{"formula": "Ir(111)-(2×2)-O (θ = 1/4, fcc sites)", "case": "surface Ir atom (bonded to 9 Ir, and to C of the adsorbate; 1.1 Å below the adsorbate-free surface's top heavy atom) beside intact adsorbed acetylacetone (enol), coverage 0.98 per nm²", "xc": "r2SCAN on r2SCAN+rVV10 geometries", "remark": "a bond of the surface opens", "ground-state q_Bader(Ir) [e]": 0.06, "Bader atomic charge q(Ir) in the core-hole final state, hole charge counted [e]": -0.11}